When PtAgSr₆ (P3) is calculated with PET-OMat-S (machine-learned potential), the bulk modulus is 17 GPa. We ran PET-OMat-S (machine-learned potential) on AgPt (R3̄m) (-0.5% biaxial strain parallel to (0001)) and found that its energy relative to the unstrained cell is 0.720 meV/atom and its mean in-plane stress, positive in tension is -1.417 GPa.